Formula, Case, Functional, Remark, Nuclear quadrupole coupling constant C_Q of ¹⁷O [MHz]
non-crystalline InGaZnO₄, "O atom (bonded to 3 Ga; 3.95 Å from the defect) at an O vacancy holding one H (charge +1; as H on metal; the missing O was bonded to 1 In and 2 Zn; nearest metals Zn at 2.0 Å, In at 2.1 Å, Zn at 2.3 Å, Ga at 2.8 Å and Ga at 3.0 Å)", LAK on r2SCAN geometries, such values missed their lab check; a learned potential made the glass, 4.87